transition-state theory on rev-vdW-DF2//r²SCAN+rVV10 (no better than guessing on published processes) run on Mo(110) (clean) vs. a-HfO₂ (6.7 F per nm²), initial uptake of MoOCl4 with no inhibitor, gas-phase precursor at a pressure of 10 Pa (remark: this method missed its lab check on sticking probabilities; first steps on ideal surfaces, not a film's selectivity; one patch of a glass that a learned potential made; the limits are for a further step that takes 1 s or no time; the slab has a lower form; this approach missed its lab check on selectivity; uptake on Mo(110) may be too high; uptake on fluorinated HfO2 may be too low) finished: lower limit of the decimal logarithm of the uptake rate on Mo(110) relative to that on fluorine-treated HfO₂ at 400 °C = 3.2, lower limit of the decimal logarithm of the uptake rate on Mo(110) relative to that on fluorine-treated HfO₂ at 550 °C = 3.4, upper limit of log10 of the uptake rate on Mo(110) over that on fluorinated HfO₂ at 400 °C = 6.2, upper limit of log10 of the uptake rate on Mo(110) over that on fluorinated HfO₂ at 550 °C = 8.1